Computed values

r²SCAN gives an O atom (bonded to 1 In and 3 Zn; 3.35 Å from the defect) (the lower in shift of 2 such) at an O vacancy holding one H (charge -1; as H on metal; the missing O was bonded to 1 In and 3 Zn; nearest metals Zn at 1.5 Å, Zn at 1.9 Å, In at 2.2 Å, Zn at 2.7 Å and Zn at 2.9 Å) in amorphous In-Zn-O with In:Zn = 1:3 (remark: not checked against measurements; a learned potential made the glass; it may ionize in a larger cell; metals trap two of the electrons, and in HSE06 such forms are almost never as stable as charge +1; without the cell's charged background, about 0.2 eV higher per unit of positive charge; with the core hole its sign may differ) an O 1s binding energy shift without final-state effects, relative to the O average in the defect-free film of -0.38 eV and a ΔEB(O 1s, initial state) with respect to the same site in the defect-free cell of -0.11 eV. HSE gives a carbon dopant on an oxygen site complexed with a fluorine dopant on an oxygen site (C_O–F_O) in m-ZrO₂ (charge 0, spin 1/2, on the O site with 4 Zr at a mean 2.21 Å and the O site with 3 Zr at a mean 2.09 Å, about C1 symmetry, nucleus: Zr with 5 O at 2.09 to 2.17 Å, 1 F at 2.22 Å and 1 C at 2.24 Å, 2.24 Å from the atom with the most spin) (remark: this charge is never the stable one) a CQ(⁹¹Zr) of -39.0 MHz, an asymmetry parameter of the electric-field-gradient (EFG) tensor of 0.59, a ∫(ρ↑ − ρ↓) dV over the atom's Voronoi cell of 0.066 electrons, a Ns↑ − Ns↓ in the atom's PAW sphere of 0.012 electrons, a PAW-sphere p spin population of the atom of 0.006 electrons and an atomic d spin population ρd (PAW sphere) of 0.042 electrons.